tetragonal Co1 Mg4 O5 (I4/m) (double counting: fixed, kelvin: 600) was studied in PBEsol+DMFT at 600 K with a fixed double counting, paramagnetic, where its largest long-lived local moment along one axis in paramagnetic DMFT equals 2.8 μ_B and its largest DMFT instantaneous on-site magnetic moment (z component) equals 2.80 μ_B.

Cs2MnCrCl6 (I4/mmm) (double counting: following, kelvin: 600) was studied in PBEsol+DMFT at 600 K, paramagnetic, where its largest long-lived local moment along one axis in paramagnetic DMFT equals 4.8 μ_B.

Within PBEsol+DMFT at 600 K, paramagnetic, rhombohedral Ac4 Mn3 Ni1 O12 (R-3) (double counting: following, kelvin: 600) is found to have a largest long-lived local moment along one axis in paramagnetic DMFT of 4.6 μ_B and a largest DMFT instantaneous on-site magnetic moment (z component) of 4.66 μ_B.

Within PBEsol+DMFT at 600 K, paramagnetic, tetragonal Co1 O6 Os1 Sr2 (I4/m) (double counting: following, kelvin: 600) is found to have a largest long-lived local moment along one axis in paramagnetic DMFT of 2.8 μ_B and a largest DMFT instantaneous on-site magnetic moment (z component) of 2.84 μ_B.

Within PBEsol+DMFT at 600 K, paramagnetic, Rb2CrI4 (Cmce) (double counting: following, kelvin: 600) is found to have a largest long-lived local moment along one axis in paramagnetic DMFT of 4.1 μ_B and a largest DMFT instantaneous on-site magnetic moment (z component) of 4.15 μ_B.

Within PBEsol+DMFT at 600 K, paramagnetic, monoclinic Fe3 Mg3 O8 (C2/m) (double counting: following, kelvin: 600) is found to have a largest long-lived local moment along one axis in paramagnetic DMFT of 4.7 μ_B and a largest DMFT instantaneous on-site magnetic moment (z component) of 4.70 μ_B.

tetragonal Fe4 O11 Sr4 (P4/mmm) (double counting: following, kelvin: 600) was studied in PBEsol+DMFT at 600 K, paramagnetic, where its largest long-lived local moment along one axis in paramagnetic DMFT equals 4.5 μ_B and its largest DMFT instantaneous on-site magnetic moment (z component) equals 4.53 μ_B.

Within PBEsol+DMFT at 600 K, paramagnetic, spinel Cu2GeO4 (I41/amd) (double counting: following, kelvin: 600) is found to have a largest long-lived local moment along one axis in paramagnetic DMFT of 0.9 μ_B and a largest DMFT instantaneous on-site magnetic moment (z component) of 0.94 μ_B.